Relaxed structures from a DFT study of Si on Al's site next to Y on Al's site in AlN (P63mc)

They can include metastable forms, forms that only their symmetry keeps from distorting, and reference structures, such as a clean host or a free molecule. Many lattices were held, and may come from another functional. Learned potentials proposed many of the starting structures, and made any amorphous part.

A supercell with the defect (78 Al, 80 N, 1 Si and 1 Y atoms, charge -1), relaxed in r2SCAN:
160
Lattice="-12.4285 0 0 6.2142 -5.3817 9.9579 -1.5536 13.4542 0" pbc="T T T"
Al -6.213 1.799 0.001
Al -3.104 1.802 0.004
Al -10.87 4.486 0.033
Al -4.652 4.485 -0.001
Al -6.216 7.165 0.015
Al -3.111 7.169 -0.001
Al -10.886 9.86 0.017
Al -7.781 9.869 0.011
Al -1.54 9.863 0.029
Al -12.433 12.548 0.003
Al -9.326 12.556 0.008
Al -6.221 12.579 0.02
Al -3.107 12.561 0.013
N -0.024 7.189 1.836
N -10.875 -0.912 1.901
N -7.77 -0.91 1.904
N -4.662 -0.88 1.914
N -1.55 -0.906 1.906
N 0.004 1.75 1.851
N -9.315 1.759 1.87
N -6.211 1.796 1.902
N -3.093 1.81 1.908
N -7.734 4.494 1.867
N -4.643 4.487 1.896
N -1.56 4.511 1.86
N -9.287 7.194 1.858
N -6.214 7.17 1.91
N -3.133 7.185 1.878
N -10.888 9.849 1.918
N -7.768 9.878 1.906
N -4.667 9.872 1.886
N -1.547 9.86 1.921
N -10.863 4.489 1.971
Al -0.051 3.54 2.428
Al -1.57 6.312 2.442
Al -10.876 6.367 2.414
Al -10.871 0.885 2.481
Al -7.758 0.883 2.494
Al -4.648 0.913 2.5
Al -1.551 0.886 2.496
Al -9.25 3.548 2.453
Al -6.191 3.592 2.493
Al -3.08 3.611 2.524
Al -7.769 6.276 2.482
Al -4.66 6.279 2.493
Al -9.317 8.978 2.496
Al -6.214 8.973 2.48
Al -3.117 8.976 2.484
Al -10.879 11.643 2.5
Al -1.552 11.649 2.504
Al -7.763 11.665 2.497
Al -4.664 11.657 2.485
Al -0.01 8.934 2.561
N -0.208 3.379 4.247
N 1.556 6.646 4.24
N -9.051 3.433 4.286
N -1.631 6.417 4.31
N -9.322 -1.816 4.397
N -6.188 -1.785 4.394
N -3.123 -1.8 4.388
N -0.002 -1.805 4.401
N -7.72 0.836 4.39
N -1.584 0.832 4.392
N -4.636 0.916 4.395
N 1.57 0.879 4.385
N -6.136 3.592 4.389
N -3.062 3.641 4.417
N -7.786 6.274 4.387
N -4.674 6.294 4.392
N -0.033 8.91 4.443
N -9.285 9.039 4.393
N -6.219 8.969 4.389
N -3.14 9.008 4.388
Y 1.513 4.505 4.914
Al -7.756 -0.936 4.981
Al -4.649 -0.876 4.978
Al -1.567 -0.933 4.983
Al 1.557 -0.917 4.977
Al -9.26 1.739 4.963
Al -0.037 1.716 4.962
Al -6.194 1.796 4.973
Al -3.08 1.835 4.977
Al -7.693 4.459 4.966
Al -4.61 4.501 4.986
Al -1.417 4.592 5.024
Al -6.227 7.175 4.973
Al -3.147 7.231 4.972
Al -9.303 7.266 4.963
Al -1.549 9.836 4.981
Al 1.518 9.82 4.974
Al -7.748 9.893 4.985
Al -4.678 9.876 4.982
Si -0.02 6.746 5.101
N -6.213 -3.587 6.888
N -3.116 -3.586 6.886
N -0.018 -3.574 6.885
N 3.107 -3.584 6.879
N -7.76 -0.909 6.882
N -4.658 -0.896 6.881
N -1.562 -0.902 6.886
N 1.554 -0.897 6.876
N -6.208 1.795 6.878
N -3.108 1.796 6.884
N 0 1.795 6.87
N 3.116 1.787 6.871
N -7.765 4.479 6.872
N -4.663 4.494 6.885
N -1.579 4.477 6.949
N -9.342 7.17 6.869
N -6.227 7.17 6.875
N -3.115 7.181 6.878
N -0.024 7.218 6.888
N 1.573 4.46 7.145
Al -6.206 -1.794 7.476
Al -3.112 -1.794 7.478
Al -0.002 -1.789 7.465
Al 3.108 -1.796 7.46
Al -7.762 0.89 7.454
Al -4.655 0.896 7.467
Al -1.553 0.899 7.458
Al 1.554 0.901 7.459
Al -6.209 3.595 7.462
Al -3.122 3.59 7.479
Al -0.024 3.584 7.532
Al 3.14 3.566 7.529
Al -7.783 6.271 7.464
Al -4.667 6.28 7.472
Al -1.566 6.273 7.49
Al 1.531 6.282 7.519
Al -6.217 8.96 7.464
Al -3.109 8.973 7.47
Al -0.011 9.004 7.456
Al 3.097 8.969 7.463
N 4.656 0.897 9.344
N -4.658 -4.499 9.354
N -1.549 -4.487 9.367
N 1.554 -4.47 9.37
N 4.655 -4.487 9.359
N -6.203 -1.795 9.381
N -3.109 -1.796 9.383
N 0.008 -1.792 9.362
N 3.109 -1.793 9.355
N -4.657 0.891 9.374
N -1.548 0.895 9.351
N 1.55 0.897 9.359
N -6.214 3.597 9.353
N -3.123 3.593 9.379
N -0.025 3.571 9.421
N 3.138 3.576 9.414
N -7.775 6.274 9.369
N -4.663 6.276 9.375
N -1.554 6.29 9.385
N 1.543 6.31 9.407
Al -6.212 -3.607 9.933
Al -3.108 -3.604 9.945
Al -1.54 -0.893 9.942
Al 4.656 -0.891 9.938
Al -6.225 1.804 9.924
Al -3.094 1.801 9.937
Al 1.554 4.484 9.926
